DFT results

Compound	Space group	Case	Functional	Longitudinal sound velocity [km/s]
InScSe2	R-3m	temperature: 600, bands: hse06, carriers: electrons, doping: 19	derived from strained cells' stresses (r2SCAN+rVV10)	4.0